DFT results

Sc3RuCu2 (Cmmm, #65) by DFT-r2SCAN -> distance between the nearest scandium and ruthenium atoms 2.75 Å, distance between the nearest scandium and copper atoms 2.78 Å